{"compound": "substitutional rhenium on the molybdenum sublattice of an unsupported 2H-MoS2 monolayer at 4% tensile biaxial strain", "method": "rev-vdW-DF2", "remark": "depends on the cell's size; not checked against measurements", "formation energy for charge state q = 0, with μ_Re from hexagonal close-packed Re and μ_Mo from body-centered cubic Mo [eV]": 1.62}